First-principles data

compound	system	functional	remark	bond length Ta-H [Å]	shortest bond length Ta-Ta [Å]	longest bond length Ta-Ta [Å]
clean (110) surface of tantalum	surface Ta atom (bonded to H and 10 Ta; level with the adsorbate-free surface's top heavy atom; one of 4 alike) beside reacted B2H6 (split into 2 × BH2 (on Ta) and 2 × H (on Ta)), coverage 0.81 per nm²	r²SCAN+rVV10	other products may be lower	2.02	2.78	3.28